Computed values

ordered CaSe₀.₅Te₀.₅ (R3̄m) by DFT (PBE) → calculated lowest direct bandgap 2.444 eV
Ge₂Sc₂S₅, sheet by DFT (PBEsol) → calculated lowest direct bandgap 0.858 eV